{"compound": "In4Au3SnBi", "space_group": "P3m1", "system": "Ge substitutional on In (site 4 of 4), on 1 of 16 sublattice sites", "method": "r²SCAN-L", "remark": "doubtful: it includes the strain energy of another functional's geometry", "substitution energy [eV]": 0.7}
{"compound": "MgSc3Pd2", "space_group": "P4/mmm", "method": "DFT-PBEsol", "formation enthalpy [eV/atom]": -0.6}
{"compound": "KCoCl3", "space_group": "P63/mmc", "method": "SCAN+rVV10", "maximum spin magnetic moment on a single atom [Bohr magnetons]": 2.632}
{"compound": "Ca10LiIn", "space_group": "P-1", "method": "HISS", "E_mix (ref. Ca5In and Ca5Li, both C2/m) [meV atom⁻¹]": -2.268}
{"compound": "LaAuS2 (010)", "space_group": "C2/m", "system": "film thickness 4.6 Å", "method": "DFT-PBEsol", "E_vac − E_CBM [eV]": 3.4}
{"compound": "Co4PtNi", "space_group": "P6/mmm", "method": "EAM (force field)", "compression modulus [GPa]": 207}
{"compound": "Ta2W2O11", "space_group": "R-3m", "system": "2D slab, number of layers: 1", "method": "rVV10", "E_vac − E_CBM [eV]": 6.0}
{"compound": "CdSn3Se4 (10-10)", "space_group": "R-3m", "system": "film thickness 3.6 Å", "method": "WC", "remark": "doubtful: the gap is so narrow that the bands may be crossed or inverted", "calculated smallest direct gap [eV]": 0.067}
{"compound": "K2HgCl4 (010)", "space_group": "C2/m", "system": "film thickness 6.2 Å", "method": "TASK", "ionization energy [eV]": 5.8}
{"compound": "ordered Ge0.875Si0.125", "space_group": "Pm", "system": "Al substitutional on Ge (site 7 of 7), on 1 of 28 sublattice sites", "method": "PBEsol+D3(BJ)", "remark": "doubtful: it includes the strain energy of another functional's geometry", "substitution energy [eV]": 0.5}
{"compound": "triclinic CaGe2O5", "system": "Na substitutional on Ge (site 1 of 3), on 1 of 8 sublattice sites", "method": "DFT-PBEsol", "remark": "doubtful", "calculated largest gap near EF [eV]": 2.517}
{"compound": "MgScCu2", "space_group": "P63/mmc", "method": "DFT-PBEsol", "calculated E_gap [eV]": 0.0}